Compound & Space group & Functional & Reflectance (589 nm) [%] & Index of refraction at 589 nm & Extinction coefficient at 589 nm & Index of refraction at 193 nm & Extinction coefficient at 193 nm \\
\hline
Ga$_2$SnBi$_2$ & I4/mmm & PBEsol & 84.06 & 1.875 & 6.229 & 0.339 & 2.071 \\